tungsten on Al sites in the Al₃Sc(111) / N-terminated TiN(111) coincidence interface, 0.87 nm² of interface per solute atom, surface cell ratio 1:4, relative rotation 0°, residual TiN strain -3.4% / -3.4% by GGA-PBEsol (remark: not checked against measurements; an idealized interface, with no sites tried inside the TiN; a lower, rearranged form isn't counted) => energy of the solute at its most stable segregation site minus that on a substitutional site in bulk Al₃Sc -0.13 eV
Mn substituting for Sc at the coincidence interface of Al₃Sc(111) with two sheets of graphene, solute coverage of one atom per 0.87 nm², surface unit cells matched 3:16, relative rotation 30°, 1.8% and 1.8% strain on graphene by rev-vdW-DF2 (remark: not checked against measurements; an idealized interface, with no sites tried inside the graphene) => energy of the solute at its most stable segregation site minus that on a substitutional site in bulk Al₃Sc -0.57 eV